Computed values

When BaPdZnIn [R3m] is calculated with r2SCAN, the wavelength (dip in reflectance) is 420 nm and the reflectance (dip in reflectance) is 21 %.
When Ba2GeAsP [No. 11] is calculated with r2SCAN+rVV10, the interband ε2 (3 eV) is 6.8 and the interband ε2 (5 eV) is 7.6.
When LiVSi2O6 clinopyroxene [No. 15] is calculated with r2SCAN+U shifted to the HSE06 gap, the refractive index at long wavelengths is 1.73, the electronic permittivity is 2.98, the refractive index at 589 nm is 1.75, the birefringence at long wavelengths is 0.059, the birefringence at 589 nm is 0.068 and the Abbe number is 49.
When LaBiO3 [No. 148] is calculated with GW (G0W0 from r2SCAN), the calculated band gap is 4.31 eV.
When Pd2Ag6Au [No. 136] is calculated with r2SCAN, the unscreened plasma energy of free electrons is 7.10 eV, the plasmonic quality −ε1/ε2 at 633 nm is 0.75, the sunlight absorbed by an opaque piece is 28 %, the daylight through a 10 nm film is 38 %, the width of hyperbolic range is 0.00 eV and the mean interband ε2 from 800 to 2500 nm is 7.4.
When SrCu7O12 [No. 204] is calculated with r2SCAN, the largest spin moment within a sphere is 0.57 μB and the best other order less best altermagnet is -26 meV per magnetic atom.
We ran r2SCAN on LaMnGa6 [No. 123] and found that its mean Bader charge (La) is 1.42 e, its mean Bader charge (Mn) is 0.19 e and its mean Bader charge (Ga) is -0.27 e.
When SrMg2Au2 [No. 123] is calculated with r2SCAN, the calculated band gap with spin-orbit coupling is 0.00 eV.